According to LDA, the (110) surface of chalcopyrite CuInSe2 [I-42d] (4.1 Å film) (remark: doubtful: it includes the strain energy of another functional's geometry) has an E$_{surf}$ of 0.50 J m⁻².
At the EAM (force field) level, the (0 1 0) surface of intermetallic Fe$_2$Ni$_3$Al$_5$ [C2/m, no. 12] (film 7.9 angstroms in thickness) shows an E$_{surf}$ of 1.16 J m⁻².
According to PBEsol, the (110) surface of TaNbRu2 [P4/mmm] (8.7 Å film) (remark: doubtful: it includes the strain energy of another functional's geometry) has an E$_{surf}$ of 2.73 J m⁻².
At the PBE+rVV10L level, the (100) surface of Ag2CuSn [Pmn21] (9.2 Å film) (remark: doubtful: it includes the strain energy of another functional's geometry) shows an E$_{surf}$ of 0.82 J m⁻².
According to LDA, the (11-20) surface of nickel tin antimonide NiSnSb$_2$ [R3m, no. 160] (film 8.3 angstroms in thickness) has an E$_{surf}$ of 0.22 J m⁻².
At the r2SCAN level, the (0001) surface of D019 MoCo3 [P63/mmc] (6.1 Å film) (remark: doubtful: it includes the strain energy of another functional's geometry) shows an E$_{surf}$ of 2.66 J m⁻².
According to RPBE, the (101) surface of CuO [P42/mmc] (10.3 Å film) (remark: doubtful: it includes the strain energy of another functional's geometry) has an E$_{surf}$ of 0.39 J m⁻².
According to PBEsol, the (1 0 0) surface of calcium ruthenium trioxide [Pnma, no. 62] (film 8.3 angstroms in thickness) has an E$_{surf}$ of 1.40 J m⁻².
At the PET-OMat-S (machine-learned potential) level, the (1 1 0) surface of intermetallic Fe$_3$Ni$_2$ [I4/mmm, no. 139] (film 7.1 angstroms in thickness) shows an E$_{surf}$ of 2.49 J m⁻².
According to SevenNet-0 (machine-learned potential), the (1 0 0) surface of AsIn$_3$NP [Imm2, no. 44] (film 8.0 angstroms in thickness) has an E$_{surf}$ of 0.41 J m⁻².
At the RPBE level, the (110) surface of Ni2GeSi [Pmm2] (9.1 Å film) (remark: doubtful: it includes the strain energy of another functional's geometry) shows an E$_{surf}$ of 0.56 J m⁻².
According to revPBE, the (10-10) surface of wurtzite mercury telluride [P6$_3$mc, no. 186] (film 8.0 angstroms in thickness) (remark: doubtful: it includes the strain energy of another functional's geometry) has an E$_{surf}$ of 0.00 J m⁻².
At the SevenNet-l3i5 (machine-learned potential) level, the (10-11) surface of intermetallic NiFe [R-3m, no. 166] (film 8.5 angstroms in thickness) shows an E$_{surf}$ of 1.82 J m⁻².
According to PBEsol, the (11-20) surface of SSeTeZn$_3$ [P3m1, no. 156] (film 6.1 angstroms in thickness) (remark: doubtful: it includes the strain energy of another functional's geometry) has an E$_{surf}$ of 0.36 J m⁻².
At the PET-MAD-S 1.6 (machine-learned potential) level, the (11-20) surface of calcium zinc oxide CaZnO$_2$ [R-3m, no. 166] (film 4.8 angstroms in thickness) shows an E$_{surf}$ of 1.63 J m⁻².
According to PBE, the (1 1 0) surface of hafnium titanate [I4$_1$/amd, no. 141] (film 7.2 angstroms in thickness) has an E$_{surf}$ of 0.85 J m⁻².
According to PBEsol, the (1 1 0) surface of B1 zirconium nitride (film 11.3 angstroms in thickness) has an E$_{surf}$ of 2.89 J m⁻².
According to PBE, the (0 1 0) surface of monoclinic hafnium oxide (film 7.7 angstroms in thickness) (remark: doubtful: it includes the strain energy of another functional's geometry) has an E$_{surf}$ of 2.53 J m⁻².
At the PBEsol+D3 level, the (1 0 1) surface of barium strontium chloride BaSrCl$_4$ [P4/mmm, no. 123] (film 4.1 angstroms in thickness) shows an E$_{surf}$ of 0.33 J m⁻².
At the PBE level, the (0 1 0) surface of lutetium scandium aluminum nitride LuScAlN$_3$ [Imm2, no. 44] (film 9.0 angstroms in thickness) (remark: doubtful: it includes the strain energy of another functional's geometry) shows an E$_{surf}$ of 0.92 J m⁻².
At the PBE level, the (1 1 0) surface of fcc lanthanum trihydride (film 11.7 angstroms in thickness) (remark: doubtful: it includes the strain energy of another functional's geometry) shows an E$_{surf}$ of 0.69 J m⁻².
At the MACE-MPA-0 (machine-learned potential) level, the (1 0 0) surface of intermetallic RhCo [C2/m, no. 12] (film 16.6 angstroms in thickness) shows an E$_{surf}$ of 2.00 J m⁻².
At the PBEsol level, the (1 1 0) surface of α-thorium disilicide (film 7.2 angstroms in thickness) shows an E$_{surf}$ of 1.15 J m⁻².
At the PET-OMAD-S (machine-learned potential) level, the (10-10) surface of TaN [P-62m] (7.5 Å film) shows an E$_{surf}$ of 2.51 J m⁻².